Computed values

Task: estimate the PBEsol+DMFT result for ThCr2Si2-type Co2SmP2 ([001] axis strained uniaxially by +1.6%).
Answer: max. long-lived d moment (PM state) 0.374 μ_B, largest instantaneous d-shell moment m$_{inst}$ 1.392 μ_B and quasiparticle mass enhancement 1.684